DFT results

Calculations on AlSb (aluminum antimonide) (Cmcm) (ε_[010] = -3%, uniaxial) with PBE yield an electronic DOS in a window of about ±0.2 eV centered on the Fermi energy of 0.364 states/eV per atom, a ΔE vs. the undeformed cell of 2.131 meV per atom and an applied uniaxial stress (σ > 0 for tension) of -1.007 GPa. Calculations on ordered Ga0.5Al0.5 (R-3m) with PBE yield an electronic DOS in a window of about ±0.2 eV centered on the Fermi energy of 0.419 states/eV per atom. Calculations on NiPtSi2 (Pmc2_1) (under biaxial strain of -0.8% in the (100) plane) with PBE yield an electronic DOS in a window of about ±0.2 eV centered on the Fermi energy of 0.241 states/eV per atom, a ΔE vs. the undeformed cell of 1.320 meV per atom and a half-trace of the in-plane stress tensor (compression negative) of -1.843 GPa. Calculations on WMn2Sn (Fm-3m) (+3.6% biaxial strain in the (001) plane) with LDA (remark: doubtful) yield an electronic DOS in a window of about ±0.2 eV centered on the Fermi energy of 0.432 states/eV per atom. With LDA, we obtain for AgCoCu2 (C2/m) an electronic DOS in a window of about ±0.2 eV centered on the Fermi energy of 0.975 states/eV per atom, a Fermi velocity averaged over the Fermi surface of 2.763 10⁵ m/s, a spin polarisation in the vicinity of the Fermi level of -64.11 % and a max. atomic spin moment ms of 1.524 μ_B. With LDA (VWN), we obtain for Bi4CaMgMn2 (Pmm2) (remark: doubtful) an electronic DOS in a window of about ±0.2 eV centered on the Fermi energy of 0.501 states/eV per atom. With LDA, we obtain for Co2Fe3V3 (P-4m2) an electronic DOS in a window of about ±0.2 eV centered on the Fermi energy of 1.126 states/eV per atom, a spin polarisation in the vicinity of the Fermi level of -11.29 % and a max. atomic spin moment ms of 2.018 μ_B. Calculations on AlB2NP2 (P3m1) with MS2 yield an electronic DOS in a window of about ±0.2 eV centered on the Fermi energy of 0.247 states/eV per atom. Calculations on IrV3 (Pm-3n) (same cell size and shape as Ti3Ir) with PBEsol (remark: doubtful) yield an electronic DOS in a window of about ±0.2 eV centered on the Fermi energy of 0.755 states/eV per atom. Calculations on CsHgMoS4 (F-43m) with SCAN yield an electronic DOS in a window of about ±0.2 eV centered on the Fermi energy of 0.580 states/eV per atom. With PBEsol, we obtain for C5Ta3Zr2 (R-3m) (under biaxial strain of -3.6% in the (0001) plane) an electronic DOS in a window of about ±0.2 eV centered on the Fermi energy of 0.264 states/eV per atom, a ΔE vs. the undeformed cell of 60.55 meV per atom and a half-trace of the in-plane stress tensor (compression negative) of -24.10 GPa. Calculations on CK4SeZn (R3m) (under biaxial strain of -2% in the (0001) plane) with PBE (remark: doubtful) yield an electronic DOS in a window of about ±0.2 eV centered on the Fermi energy of 0.075 states/eV per atom. With PBEsol, we obtain for hexagonal close-packed rhodium (+2.4% [11-20] uniaxial strain, lateral dimensions fixed) an electronic DOS in a window of about ±0.2 eV centered on the Fermi energy of 1.809 states/eV per atom, a ΔE vs. the undeformed cell of 11.40 meV per atom and an applied uniaxial stress (σ > 0 for tension) of 10.51 GPa. Calculations on S4Ta (P4/mcc) with WC yield an electronic DOS in a window of about ±0.2 eV centered on the Fermi energy of 0.226 states/eV per atom. Calculations on As2Ni2Sr (I4/mmm) with LDA yield an electronic DOS in a window of about ±0.2 eV centered on the Fermi energy of 0.642 states/eV per atom. With PBE, we obtain for rock-salt zirconium nitride an electronic DOS in a window of about ±0.2 eV centered on the Fermi energy of 0.335 states/eV per atom, a Fermi velocity averaged over the Fermi surface of 10.19 10⁵ m/s, an arithmetic mean of the Voigt and Reuss shear moduli of 150.3 GPa, a VRH-averaged elastic modulus E of 376.5 GPa, a c11 of 536.2 GPa and a c12 of 112.3 GPa. Experimentally, ZrN (Fm-3m) has a shear modulus of 160 GPa, a Young's modulus of 510 GPa (fcc), a C11 of 471 GPa (rock salt) and a C12 of 88 GPa (rock salt).